Computed values

Ca2V3O8(100) surface (space group C2/m, #12), top layer Ca, then 4 O by r2SCAN+U -> E_surf 1.1 J m-2
InGeTe3(10-14) surface (space group R-3, #148), top layer Te, then InTe and Ge by r2SCAN+rVV10 -> E_surf 0.3 J m-2